Calculated properties

| crystal | symmetry | system | theory | remark | surface energy [J/m²] |
|---|---|---|---|---|---|
| Cd<sub>2</sub>ZnO<sub>3</sub>(101) slab | No. 44 | - | DFT-r2SCAN | - | 1.17 |
| boron phosphide (BP) | No. 186 | (11-20) face | r2SCAN+rVV10 | - | 2.20 |
| YRu<sub>2</sub>Si<sub>2</sub>(001) slab | No. 139 | alternate slab termination | r2SCAN+rVV10 | - | 1.93 |
| Zn<sub>2</sub>WO<sub>4</sub>(22-1) slab | No. 15 | - | r2SCAN+U | - | 0.39 |
| Sc3Ni2In3 | P-62m | (21-31) surface, no spin | DFT-r2SCAN | - | 1.36 |
| Ca<sub>2</sub>ZnAs<sub>2</sub>(10-1) slab | No. 6 | - | DFT-r2SCAN | may be polar | 0.88 |
| Ca2Zr3O8 | C2/m | (100) surface | DFT-r2SCAN | - | 0.80 |
| silver hexathiohypodiphosphate (Ag<sub>2</sub>PS<sub>3</sub>) | No. 14 | (011) face | DFT-r2SCAN | - | 0.26 |
| Y<sub>2</sub>MoRu<sub>3</sub>(20-25) slab | No. 166 | - | DFT-r2SCAN | - | 2.00 |
| KGeNbO<sub>5</sub>(100) slab | No. 14 | alternate slab termination | DFT-r2SCAN | - | 0.76 |
| AlB2-type scandium diboride(10-12) slab | - | - | DFT-r2SCAN | - | 3.07 |
| Ti<sub>8</sub>NbGa<sub>2</sub>SbH<sub>3</sub>(001) slab | No. 123 | - | DFT-PBEsol | - | 1.69 |
| YNi2InO7 | Imma | (101) surface, no spin | r2SCAN+U | may be polar | 1.54 |
| 6R-tantalum disulfide(0001) slab | - | - | r2SCAN+rVV10 | - | 0.21 |
| (ClF4)(BF4) | Amm2 | (122) surface | r2SCAN+rVV10 | perhaps lowered by a distortion | 0.17 |
| CdGa<sub>6</sub>As<sub>4</sub>Se<sub>4</sub>(001) slab | No. 111 | - | r2SCAN+rVV10 | may be polar | 0.88 |